Formula & Space group & Case & Method & Remark & m$_{e}$* [m0] & measured \\
\hline
Ca2Mg2TaNbN6 & C2 & 1 + 1 superlattice & PBEsol & - & 0.55 & - \\
LaAlSe$_{2}$ & Pm, No. 6 & - & M11-L & - & 0.57 & - \\
ordered Cs$_{0.5}$Rb$_{0.5}$ZnSb & P$\bar{3}$m1, No. 164 & - & r²SCAN & - & 0.07 & - \\
KTaO3 & Pm-3m & - & r²SCAN & - & 0.42 & electron mass 0.8 m_e (perovskite, density-of-states, Seebeck coefficient) \\
TiGeO$_{4}$ & P2$_{1}$, No. 4 & 2 + 2 superlattice & HSE06 & doubtful & 1.93 & - \\
ordered Cs$_{0.5}$Rb$_{0.5}$Mg$_{0.5}$Cd$_{0.5}$Sb & Pmm2, No. 25 & 1 + 1 superlattice & PBEsol & doubtful: the gap is so narrow that the bands may be inverted & 0.14 & - \\
ordered CaCd$_{0.5}$Zn$_{0.5}$SeS & Pmm2, No. 25 & 1 + 1 superlattice & SOGGA & - & 0.22 & - \\
AgFeCl$_{3}$I & P1, No. 1 & - & r²SCAN & - & 2.19 & - \\
CsKCAs$_{2}$ & C2/m, No. 12 & 4 + 4 superlattice & r2SCAN+D3(BJ) & doubtful & 1.28 & - \\
ordered AgAl$_{0.5}$Ga$_{0.5}$S$_{2}$ & I$\bar{4}$, No. 82 & 1 + 1 superlattice & r²SCAN & - & 0.22 & - \\
B$_{2}$AsP & P$\bar{4}$m2, No. 115 & 2 + 2 superlattice & LDA & - & 0.33 & - \\
MgZnPN$_{3}$ & Cm, No. 8 & 2 + 2 superlattice & HSE06 & - & 0.39 & - \\
Ga$_{2}$VPO$_{8}$ & P$\bar{4}$, No. 81 & 1 + 1 superlattice & MS0 & - & 2.94 & - \\
Cd4SSeTe2 & I-4 & - & PBEsol & - & 0.06 & - \\
ordered ZnSe$_{0.5}$S$_{0.5}$ & P$\bar{4}$m2, No. 115 & 4 + 4 superlattice & r2SCAN+D3(BJ) & - & 0.16 & - \\
LaScAl$_{2}$O$_{6}$ & P4/mmm, No. 123 & 2 + 2 superlattice & LDA & - & 0.86 & - \\